DFT (r2SCAN) run on tetragonal Mg2 Pt1 [I4/mcm, no. 140], dilute Si impurity (remark: it replaces Mg; with a chemical potential of -0.34 eV for the replaced atom) finished: heat of solution with respect to the pure elemental solute = 0.31 eV
DFT (r2SCAN) run on cubic In1 N1 Ti3 [Pm-3m, no. 221], dilute Al impurity (remark: it replaces In; with a chemical potential of -0.47 eV for the replaced atom) finished: heat of solution with respect to the pure elemental solute = -0.72 eV
DFT (r2SCAN) run on L10 CoPt [P4/mmm, no. 123], dilute Zr impurity (remark: it replaces Co; with a chemical potential of -0.1 eV for the replaced atom) finished: heat of solution with respect to the pure elemental solute = -2.46 eV
DFT (r2SCAN) run on MnCoGe [Pnma], dilute P solute (remark: it replaces Ge; with a chemical potential of 0.0 eV for the replaced atom) finished: heat of solution with respect to the pure elemental solute = -1.21 eV
DFT (r2SCAN) run on tetragonal B4 Y1 [P4/mbm, no. 127], dilute Si impurity (remark: it replaces B; with a chemical potential of -0.64 eV for the replaced atom) finished: heat of solution with respect to the pure elemental solute = 0.56 eV
DFT (r2SCAN) run on cubic C3 N1 Ti4 [Pm-3m, no. 221], dilute substitutional zirconium impurity at the titanium site (remark: with a chemical potential of -2.0 eV for the replaced atom) finished: heat of solution with respect to the pure elemental solute = -1.48 eV
DFT (r2SCAN) run on FeNi3 [I4/mmm], dilute Sb solute (remark: it replaces Fe; with a chemical potential of -0.24 eV for the replaced atom) finished: heat of solution with respect to the pure elemental solute = 0.29 eV
DFT (r2SCAN) run on L10 MnIr, dilute W impurity (remark: it replaces Mn; with a chemical potential of -0.91 eV for the replaced atom) finished: heat of solution with respect to the pure elemental solute = -0.32 eV
DFT (r2SCAN) run on CaIrO3 [Cmcm], dilute Ga solute (remark: it replaces Ir; with a chemical potential of -0.12 eV for the replaced atom) finished: heat of solution with respect to the pure elemental solute = -2.79 eV
DFT (r2SCAN) run on tetragonal Ca5 Zn3 [I4/mcm, no. 140], dilute Mn impurity (remark: it replaces Zn; with a chemical potential of -0.51 eV for the replaced atom) finished: heat of solution with respect to the pure elemental solute = 0.58 eV
DFT (r2SCAN) run on orthorhombic S2 Ta3 [Aem2, no. 39], dilute Si impurity (remark: it replaces Ta; with a chemical potential of -0.21 eV for the replaced atom) finished: heat of solution with respect to the pure elemental solute = -0.36 eV
DFT (r2SCAN) run on Pd, dilute Ru impurity (remark: it replaces Pd) finished: heat of solution with respect to the pure elemental solute = 0.40 eV, ΔH_soln (at solute saturation) = 0.40 eV, volume change ΔV = -0.1 Å³ per solute atom, solute magnetic moment = 2.4 μ_B
DFT (r2SCAN) run on monoclinic Ru2 Y5 [C2/c, no. 15], dilute Ca impurity (remark: it replaces Y; with a chemical potential of -0.26 eV for the replaced atom) finished: heat of solution with respect to the pure elemental solute = 0.30 eV
DFT (r2SCAN) run on tetragonal Ge1 Sn3 [P-4m2, no. 115], dilute As impurity (remark: it replaces Sn; with a chemical potential of 0.0 eV for the replaced atom) finished: heat of solution with respect to the pure elemental solute = 0.15 eV
r²SCAN+rVV10 run on pyrite-type PtBi2 [Pa-3], dilute W solute (remark: it replaces Bi; with a chemical potential of -0.26 eV for the replaced atom) finished: heat of solution with respect to the pure elemental solute = 2.96 eV
DFT (r2SCAN) run on ω-Zr [P6/mmm], dilute Al solute (remark: it replaces Zr) finished: heat of solution with respect to the pure elemental solute = -0.59 eV, ΔH_soln (at solute saturation) = 0.64 eV, volume change ΔV = -10.3 Å³ per solute atom
DFT (r2SCAN) run on orthorhombic Co1 Ge1 Mn2 [Imm2, no. 44], dilute substitutional boron impurity at the germanium site (remark: with a chemical potential of -0.23 eV for the replaced atom) finished: heat of solution with respect to the pure elemental solute = 0.81 eV
DFT (r2SCAN) run on tetragonal Dy1 Ru2 Si2 [I4/mmm, no. 139], dilute As impurity (remark: it replaces Si; with a chemical potential of -1.92 eV for the replaced atom) finished: heat of solution with respect to the pure elemental solute = -1.84 eV
DFT (r2SCAN) run on NbGe2 [P6222], dilute As solute (remark: it replaces Ge; with a chemical potential of -0.07 eV for the replaced atom) finished: heat of solution with respect to the pure elemental solute = -0.11 eV
DFT (r2SCAN) run on Cr2AlC MAX phase [P63/mmc, no. 194], dilute Sr impurity (remark: it replaces Al; with a chemical potential of -0.51 eV for the replaced atom) finished: heat of solution with respect to the pure elemental solute = 3.83 eV
DFT (r2SCAN) run on rock-salt TiC [Fm-3m, no. 225], dilute Co impurity (remark: it replaces Ti; with a chemical potential of -1.96 eV for the replaced atom) finished: heat of solution with respect to the pure elemental solute = 2.57 eV
DFT (r2SCAN) run on L12 ScAl3 [Pm-3m, no. 221], dilute Si impurity (remark: it replaces Al; with a chemical potential of -0.33 eV for the replaced atom) finished: heat of solution with respect to the pure elemental solute = 0.07 eV
DFT (r2SCAN) run on rhombohedral Ca2 Ga2 Zn15 [R-3m, no. 166], dilute Mo impurity (remark: it replaces Ga; with a chemical potential of -0.25 eV for the replaced atom) finished: heat of solution with respect to the pure elemental solute = 1.08 eV
DFT (r2SCAN) run on B1 ZrC, dilute Ir impurity (remark: it replaces Zr; with a chemical potential of -2.01 eV for the replaced atom) finished: heat of solution with respect to the pure elemental solute = 2.65 eV
DFT (r2SCAN) run on delta1-MoN, dilute Rh impurity (remark: it replaces Mo; with a chemical potential of 0.0 eV for the replaced atom) finished: heat of solution with respect to the pure elemental solute = 1.35 eV
DFT (r2SCAN) run on C40 TaSi2, dilute Pt impurity (remark: it replaces Si; with a chemical potential of -0.22 eV for the replaced atom) finished: heat of solution with respect to the pure elemental solute = 0.30 eV
DFT (r2SCAN) run on kagome Fe3Sn2 [R-3m, no. 166], dilute Al impurity (remark: it replaces Sn; with a chemical potential of 0.0 eV for the replaced atom) finished: heat of solution with respect to the pure elemental solute = -0.41 eV
DFT (r2SCAN) run on MAX-phase Zr2InN, dilute Ti impurity (remark: it replaces Zr; with a chemical potential of -0.75 eV for the replaced atom) finished: heat of solution with respect to the pure elemental solute = -0.47 eV
DFT (r2SCAN) run on hexagonal ZrP [P63/mmc], dilute Sn solute (remark: it replaces P; with a chemical potential of -2.41 eV for the replaced atom) finished: heat of solution with respect to the pure elemental solute = 0.06 eV
DFT (r2SCAN) run on cubic Er1 Mn1 Ni4 [F-43m, no. 216], dilute Bi impurity (remark: it replaces Mn; with a chemical potential of -0.41 eV for the replaced atom) finished: heat of solution with respect to the pure elemental solute = 0.49 eV
DFT (r2SCAN) run on cubic C6 Mn23 [Fm-3m, no. 225], dilute Bi impurity (remark: it replaces Mn; with a chemical potential of -0.07 eV for the replaced atom) finished: heat of solution with respect to the pure elemental solute = 2.26 eV
DFT (r2SCAN) run on LiTbGe [P-62m], dilute Ta solute (remark: it replaces Li; with a chemical potential of -0.42 eV for the replaced atom) finished: heat of solution with respect to the pure elemental solute = 1.39 eV